Computed values

rev-vdW-DF2//r²SCAN+rVV10 predicts that the reaction Hf(NMe2)4 → HfC8H24N4(H)* (in which the surface's O-H bond parts, with what it took from the surface in brackets; Hf(NMe2)4 = tetrakis(dimethylamido)hafnium) at a full inhibitor layer of imidazole (bound by imidazole + OH* → C3H3N2* + H2O; 3.3 per nm²) on amorphous HfO2 with 6.7 OH per nm² (1.19 nm² cell) (remark: not checked against measurements; from a constrained structure, not a true saddle; one patch of a glass that a learned potential made; the true top may be higher) has a saddle-point energy relative to the isolated reactants of -0.92 eV.
transition-state theory on rev-vdW-DF2//r²SCAN+rVV10 predicts that the reaction 2 C8H17S* → C16H34S* + S* at a full inhibitor layer of 1-octanethiol (bound by OctSH → C8H17S* + ½ H2; 5.6 per nm²) on bare TiN(100) (1.78 nm² cell) (remark: r2SCAN+rVV10 missed its lab check on layers' densities and losses; a higher saddle may lie on the way; other bonds change too; the products may lie far above their lowest places; with estimated vibrations) has a log10 kr (reverse reaction, kr in s⁻¹) at 250 °C of 3.4.
transition-state theory on optB88-vdW//r²SCAN+rVV10 predicts that the reaction HfCp(NMe2)3 → Hf(C5H5)(NMe2)2* + NMe2* (HfCp(NMe2)3 = (cyclopentadienyl)tris(dimethylamido)hafnium) at a full inhibitor layer of (dimethylamino)dimethyl(octyl)silane (bound by SiMe2(nOct)(NMe2) → SiC12H28N* + ½ H2; 1.9 per nm²), less one molecule per cell, on bare Ru(0001) (1.57 nm² cell, gas at 10 Pa) (remark: not checked against measurements; the inhibitors move aside, over an unknown barrier; the product can fall back, so it assumes a further step that takes 1 s; the reference layer relaxed to a lower form; with estimated vibrations) has a log10 of the site-normalized net reaction rate in s⁻¹ at 150 °C, with competing channels neglected of -20.8, a log10 of the site-normalized net reaction rate in s⁻¹ at 250 °C, with competing channels neglected of -19.7 and a log10 of the site-normalized net reaction rate in s⁻¹ at 350 °C, with competing channels neglected of -19.8.
transition-state theory on rev-vdW-DF2//r²SCAN+rVV10 predicts that MoOCl4 adsorbed on amorphous SiO2 with 4.1 × 10¹⁴ F atoms/cm² (simulation cell cross-section 1.45 nm²) (remark: not checked against measurements; one patch of a glass that a learned potential made; the slab has a lower form) has an Arrhenius activation energy for molecular desorption (250 °C) of 0.44 eV, a log10 of the rate coefficient for molecular desorption in s⁻¹ at 150 °C of 11.7 and a log10 of the rate coefficient for molecular desorption in s⁻¹ at 250 °C of 12.7.
rev-vdW-DF2//r²SCAN+rVV10 predicts that the reaction [C5H7O2]* + Ru(PhEt)(Et-chd) → [C5H7O2]Ru(PhEt)* + Et-chd (Ru(PhEt)(Et-chd) = (1-ethyl-1,4-cyclohexadiene)(ethylbenzene)ruthenium) at a full inhibitor layer of acetylacetone (enol) (bound by Hacac → C5H7O2* + ½ H2; 2.7 per nm²) on bare Cu(111) (1.48 nm² cell) (remark: not checked against measurements) has a reaction energy between isolated reactants and isolated products of -0.02 eV.
transition-state theory on rev-vdW-DF2//r²SCAN+rVV10 predicts that the reaction Mo(cht)(CO)3 → C10H7MoO3* + H* (by C-H scission; Mo(cht)(CO)3 = tricarbonyl(cycloheptatriene)molybdenum) at a full inhibitor layer of butylphosphonic acid (bound by BuPO3H2 → PC4H10O3* + ½ H2; 5.4 per nm²) on W(110) (clean surface) (lateral cell area 1.48 nm², under 10 Pa of gas) (remark: not checked against measurements; a surface atom is drawn up, over an unknown barrier; from a constrained structure, not a true saddle; the final products' energy is unknown; the inhibitors move aside, over an unknown barrier; with estimated vibrations) has a log10 of the site-normalized net reaction rate in s⁻¹ at 150 °C, with competing channels neglected of -113.4, a log10 of the site-normalized net reaction rate in s⁻¹ at 250 °C, with competing channels neglected of -92.6 and a log10 of the site-normalized net reaction rate in s⁻¹ at 350 °C, with competing channels neglected of -78.5.